CuAl2-type Ta2Ni | GGA-PBEsol | density of electronic states g(E) within roughly 0.2 eV on either side of the Fermi level 1.004 states/eV per atom | polarization-averaged intraband plasma energy 3.981 eV | intraband plasma frequency ωp (E ∥ ab) 3.725 eV | c-axis Drude plasma frequency 4.449 eV | directionally averaged resistivity–mean free path product 9.838 10⁻¹⁶ Ω m² | basal-plane ρλ 11.01 10⁻¹⁶ Ω m²
NiSn8Sb (C222) | GGA-PBE (remark: doubtful) | density of electronic states g(E) within roughly 0.2 eV on either side of the Fermi level 0.547 states/eV per atom
ordered Sn0.125Si0.375Ge0.5 (P3m1), strained +4.5% in shear between [0001] and [1-100] | optB88-vdW | density of electronic states g(E) within roughly 0.2 eV on either side of the Fermi level 0.099 states/eV per atom
CdSn3Se4 (P4mm) | PBE+D2 (remark: doubtful) | density of electronic states g(E) within roughly 0.2 eV on either side of the Fermi level 0.229 states/eV per atom
GaBNAs (P3m1) | r2SCAN+rVV10 | density of electronic states g(E) within roughly 0.2 eV on either side of the Fermi level 0.204 states/eV per atom | mean magnitude of the group velocity on the Fermi surface 10.44 10⁵ m/s
SnC (P3m1) | optB88-vdW | density of electronic states g(E) within roughly 0.2 eV on either side of the Fermi level 0.230 states/eV per atom
KCuNbN2 (P-4m2), (100) in-plane biaxial strain of +0.8% | GGA-PBEsol | density of electronic states g(E) within roughly 0.2 eV on either side of the Fermi level 0.528 states/eV per atom | energy difference ΔE with respect to the unstrained lattice 0.620 meV per atom | average in-plane normal stress (+ tensile, − compressive) 0.803 GPa
Zn3SiSe (P3m1) | LAK | density of electronic states g(E) within roughly 0.2 eV on either side of the Fermi level 0.150 states/eV per atom
FeTaTe4 (P-6m2) | DFT-LDA | density of electronic states g(E) within roughly 0.2 eV on either side of the Fermi level 0.807 states/eV per atom | spin polarization P close to the Fermi level -16.26 % | largest atomic spin magnetic moment 1.649 μ_B
Hf2V2CN3 (C2/m), (100) in-plane biaxial strain of +3% | RPBE | density of electronic states g(E) within roughly 0.2 eV on either side of the Fermi level 0.590 states/eV per atom
Co2ZrSi2 (I4/mmm), +0.75% shear strain between [100] and [001] | GGA-PBE | density of electronic states g(E) within roughly 0.2 eV on either side of the Fermi level 0.524 states/eV per atom | energy difference ΔE with respect to the unstrained lattice 0.277 meV per atom | τ 0.880 GPa
ThCr2Si2-type BaRh2As2 | DFT-LDA | density of electronic states g(E) within roughly 0.2 eV on either side of the Fermi level 0.611 states/eV per atom
RuCo (P3m1) | GGA-PBEsol | density of electronic states g(E) within roughly 0.2 eV on either side of the Fermi level 1.086 states/eV per atom | spin polarization P close to the Fermi level -1.00 % | largest atomic spin magnetic moment 1.433 μ_B
TiNbCN (P4/mmm) | DFT-LDA | density of electronic states g(E) within roughly 0.2 eV on either side of the Fermi level 0.367 states/eV per atom | mean magnitude of the group velocity on the Fermi surface 7.387 10⁵ m/s
NbSe2, sheet, +1.2% in-plane uniaxial strain perpendicular to the shortest lattice vector | GGA-PBEsol | density of electronic states g(E) within roughly 0.2 eV on either side of the Fermi level 0.871 states/eV per atom | energy difference ΔE with respect to the unstrained lattice 0.981 meV per atom | uniaxial stress (tension positive) 0.964 N/m
L12 TiPt3 (Pm-3m) | GGA-PBEsol (remark: doubtful) | density of electronic states g(E) within roughly 0.2 eV on either side of the Fermi level 0.367 states/eV per atom